Simulation summary

We ran r2SCAN+rVV10 on the reaction Ru(PhEt)(Et-chd) → Ru(PhEt)* + Et-chd* (Ru(PhEt)(Et-chd) = (1-ethyl-1,4-cyclohexadiene)(ethylbenzene)ruthenium) at a full inhibitor layer of pyridine (bound by pyridine → C5H4N* + ½ H2; 4.5 per nm²), less one molecule per cell, on bare TiN(100) (1.78 nm² cell) (remark: not checked against measurements; from a constrained structure, not a true saddle; its electronic state is in doubt) and found that its barrier height measured from the adsorbed state is 4.45 eV. When the gas-phase dissociation BCl2(OtBu)⁻ → BCl(OtBu) + Cl⁻ is calculated with ωB97M-V//ωB97X-D3(BJ) (remark: not checked against measurements; the ion is at best metastable; a dipole-bound anion wouldn't show in this basis), the fragmentation energy at 0 K is 1.19 eV. We ran r2SCAN meta-GGA on F_O in amorphous In-Ga-Zn-O (In:Ga:Zn = 5:1:6) (charge -1, as a fluoride ion, with two electrons trapped near it, with F bonded to In at 2.08 Å, Zn at 2.18 Å, In at 2.51 Å) (remark: a learned potential made the glass; in a larger cell the conduction band may take its electrons) and found that its harmonic frequency of the defect's highest localized mode with the host clamped is 404 cm^-1 and its Bader charge on that F atom is -0.81 e. We ran r2SCAN-D4//ωB97X-D3(BJ) on SeO⁺ formation from gas-phase SeOF (e⁻ + SeOF → SeO⁺ + F + 2e⁻) (remark: not checked against measurements) and found that its minimum energy thermochemically required for the reaction at 0 K is 13.62 eV. We ran transition-state theory on r2SCAN+rVV10 on the reaction [C6H5N]H* + SiH(NMe2)3 → [C6H5N]SiH(NMe2)2* + HNMe2 (SiH(NMe2)3 = tris(dimethylamino)silane) at a full inhibitor layer of aniline (bound by aniline → C6H6N* + ½ H2; 1.9 per nm²) on Ru (0001), bare (1.57 nm² periodic slab, gas held at 10 Pa) (remark: not checked against measurements; other bonds change too; with estimated vibrations) and found that its log10(r_net / s⁻¹) per site at 150 °C, competing reactions neglected is -5.0, its log10(r_net / s⁻¹) per site at 250 °C, competing reactions neglected is -4.8 and its log10(r_net / s⁻¹) per site at 350 °C, competing reactions neglected is -4.7. We ran ωB97M-V/SMD//B3LYP-D4 on the second transition state in the aqueous cleavage of the Si-O bond of Si(OH)2-O in the ring Si(OH)2O(SiH2O)3 (a cluster model of SiO2) by water (3 further explicit waters, in pure water, associative path; at this point: 2 H transfers) and found that its Si-O WBO (bond to leaving group) is 0.62, its IAO net charge q(Si) of the central atom is 1.87 e and its IAO charge on the leaving O is -1.01 e. When an O atom (neighbours Ga at 1.90 Å (which has 5 O), Ga at 1.93 Å (5 O), Ga at 2.00 Å (5 O)) in amorphous Ga2O3 (pristine, quenched model 1, 1 eV broadening, energies calibrated against the measured ZnO peak) is calculated with r2SCAN with a full core hole (remark: such values missed their lab check; a learned potential made the glass), the O K-edge absorption onset at a cross section of 0.25 Mb is 532.42 eV, the E_centroid (O K-edge XAS, 528–548 eV) is 538.69 eV, the photon energy of the 1st of 4 absorption maxima at the oxygen K edge is 534.2 eV, the O K-edge NEXAFS peak energy (2nd peak out of 4) is 538.6 eV, the E_peak (O K-edge absorption, peak 3 of 4) is 542.5 eV and the position of the 4th of 4 absorption peaks at the O K edge is 547.1 eV. We ran PBE0-D3(BJ)/SMD//B3LYP-D4 on Si-O bond cleavage in Si(CH3)3-OSi(CH3)3 by OH⁻ in aqueous solution (1 M etchant, 3 more waters treated explicitly, associative channel) (remark: this method missed its lab check) and found that its maximum Gibbs energy rise from the reactants or any minimum to a later transition state at 25 °C is 95.9 kJ/mol and its common logarithm of the transition-state theory (TST) rate per bond per second in 1 molar etchant at 25 °C is -4.0. When the gas-phase conversion of In(CH3)3 to In(SiH3)(CH3)2 via silylation by SiH4 with release of CH4 is calculated with CCSD(T)//ωB97X-D3(BJ) (remark: not checked against measurements), the H(products) − H(reactants) at 298 K is -44.9 kJ/mol. When the reaction O(surface) + H2S(g) → S(surface) + H2O(g) on initially clean wurtzite-structure ZnO(10-10) after S-for-O substitution at 8.9 nm⁻² (surface unit cell of 1.34 nm²) is calculated with HSE06//r2SCAN+rVV10 (remark: not checked against measurements; a rebuilt layer, which a real surface needn't reach), the mean energy of reaction for building up this coverage from zero is -0.94 eV and the mean energy of reaction for raising the coverage from 6.0 per nm² to this value is -0.87 eV. We ran optB88-vdW//r2SCAN+rVV10 on the reaction O-H* + HfCp2Me2 → O-Hf(C5H5)Me2* + CpH (HfCp2Me2 = bis(cyclopentadienyl)dimethylhafnium) on hydroxylated m-ZrO2(-111), bridging OH coverage 4.5 nm⁻² (1.33 nm² surface unit cell) (remark: r2SCAN+rVV10 missed its lab check on barriers; a lower path may exist; includes a rearrangement of the surface) and found that its barrier height measured from the adsorbed state is 0.80 eV. We ran r2SCAN+rVV10 on rescaled rev-vdW-DF2 geometries on Cl in place of one Al atom in the top plane of the Al-terminated RuAl(100) surface (remark: the same calculation in rev-vdW-DF2 missed its lab check on pure metals; metastable, as the impurity lies over 1 eV lower away from the site) and found that its reaction energy for substituting Cl for Al, consuming HCl(g) and yielding ½ H2(g) and Al(s) is 2.41 eV and its ΔE_seg (this site minus the equivalent site at 5.8 Å depth) is -2.85 eV. When the reaction InCl3(THF)2* + 3 H* (on O) → In vacancy holding 3 H + InCl3(THF)2(g) at a top In atom (originally bonded to 5 O) on In2O3 (bixbyite), (111) surface, no adsorbates (surface unit cell of 1.78 nm²) is calculated with RPBE//r2SCAN+rVV10 (remark: not checked against measurements; a state may be metastable), the energy to desorb the etch product is -0.08 eV. We ran transition-state theory on CCSD(T)//PBE0-D3(BJ) on the gas-phase reaction Te(OiPr)2 + NH3 → Te(NH2)(OiPr) + iPrOH (remark: not checked against measurements; the barrier from the reactants' complex may be much higher) and found that its log10 of the rate per molecule in s⁻¹ at a co-reactant partial pressure of 100 Pa and 200 °C is -7.2, its log10 of the rate per molecule in s⁻¹ at a co-reactant partial pressure of 100 Pa and 300 °C is -5.6 and its log10 of the rate per molecule in s⁻¹ at a co-reactant partial pressure of 100 Pa and 400 °C is -4.4. When polar orthorhombic (Pca21) ZrO2 with Ba on 6.25% of the cation sites and compensating vacancies on 3.12% of the O sites ((111) film at -2% biaxial strain, one quasi-random Zr30Ba2O62 cell, single domain, axis 1 the long one and 3 along the polarization as counted from fluorite) is calculated with r2SCAN meta-GGA (remark: not checked against measurements), the C11 is 352 GPa, the C22 is 316 GPa, the C33 is 326 GPa, the C23 is 103 GPa, the C13 is 111 GPa and the C12 is 136 GPa. We ran harmonic transition-state theory on optB88-vdW//rev-vdW-DF2 on the surface reaction N(CH3)2(ads) + CH3OH(ads) → HN(CH3)2(ads) + CH3O(ads) on W(110) (remark: the same calculation in rev-vdW-DF2 missed its lab check on barriers) and found that its lg(kf/s⁻¹) at 200 °C, site-normalised, unit coverages is 8.2, its lg(kf/s⁻¹) at 300 °C, site-normalised, unit coverages is 9.0, its lg(kf/s⁻¹) at 400 °C, site-normalised, unit coverages is 9.5 and its log10 of the reverse rate coefficient in s⁻¹ per surface site at 300 °C, for unit coverages of the reacting species is 3.2. We ran PBEsol + Boltzmann transport with a constant mean free path on Nb5Pd4P4 (I4/m, #87) (crystal structure from r2SCAN) (remark: the same calculation in r2SCAN missed its lab check) and found that its Hall carrier concentration nH at 295 K (from the magnitude of the mean RH) is 2.05 ×10²² cm⁻³ and its Hall mobility at 295 K divided by the mean free path in nm is 1.34 cm²/(V s). When the aqueous equilibrium [GeF2(OH)3]⁻ + HF ⇌ [GeF3(OH)2]⁻ + H2O is calculated with ωB97M-V/SMD//B3LYP-D4 with 12 explicit outer waters plus a DLPNO-CCSD(T) correction found without them (remark: not checked against measurements, and ωB97M-V/SMD's mean absolute error on binding constants is 1.8 log units), the log K at 25 °C is 2.3. We ran transition-state theory on optB88-vdW//r2SCAN+rVV10 on H2 adsorbed on a full inhibitor layer of butylphosphonic acid (bound by BuPO3H2 + OH* → PC4H10O3* + H2O; 5.4 per nm²) on amorphous Al2O3 with 7.2 OH per nm² (1.11 nm² cell, gas at 10 Pa) (remark: r2SCAN+rVV10 missed its lab check on layers' densities and losses; one patch of a glass that a learned potential made; the reference surface relaxed to a lower form; the slab has a lower form) and found that its log₁₀ of the equilibrium fractional surface coverage of the undissociated molecule at 250 °C, reactions excluded is -7.4. We ran rev-vdW-DF2 on atomic F/Cu(110), clean surface (surface concentration 0.93E14 cm-2) (remark: the same calculation in r2SCAN+rVV10 missed its lab check) and found that its ΔE_ads (negative means binding) is -4.38 eV and its E_ads (vs. ½ F2) is -3.20 eV. When one Al atom on free-standing pristine monolayer 1H-MoS2, at 2% biaxial tension is calculated with HSE06+rVV10 on r2SCAN+rVV10 geometries (remark: the same calculation in r2SCAN+rVV10 missed its lab check), the −ΔE_ads at the most stable site, relative to the free atom is 2.03 eV and the energy at the penetration transition state, referenced to the free atom is 0.44 eV. When the gas-phase dissociative ionization e⁻ + Ge(vinyl) → Ge + C2H3⁺ + 2 e⁻ is calculated with ωB97M-V//ωB97X-D3(BJ) (remark: not checked against measurements; an atom's spin-orbit lowering may be too small), the minimum energy thermochemically required for the reaction at 0 K is 11.47 eV. We ran scalar-relativistic ωB97M-V on a pair of neutral W and Pb atoms in vacuum (lowest electronic state found, relative to the separated-atom limit) (remark: not checked against measurements; lacks spin-orbit coupling, which matters here) and found that its interaction energy at a separation of 1.2 Å is 146.8 eV, its interaction energy at a separation of 1.3 Å is 97.47 eV, its interaction energy at a separation of 1.4 Å is 64.87 eV, its interaction energy at a separation of 1.5 Å is 42.74 eV, its interaction energy at a separation of 1.6 Å is 27.97 eV and its interaction energy at a separation of 1.8 Å is 11.44 eV. We ran ωB97M-V//r2SCAN+rVV10 on the reaction Si-H* + SiMe3(NMe2) → Si-SiMe3* + HNMe2 (ligand exchange on a hydrogen-ended surface) on 4H-SiC(0001), with one H on each top Si atom (0.98 nm² cell) (remark: not checked against measurements; on the hexagonally stacked one of this polytype's two terraces) and found that its energy of adsorption before reaction, with negative values for bound states is -0.52 eV, its reaction energy from separated reactants to separated products is 0.78 eV, its reaction energy to the adsorbed product state, referenced to the separated reactants, before desorption is 0.43 eV and its desorption energy of the gaseous product is 0.35 eV.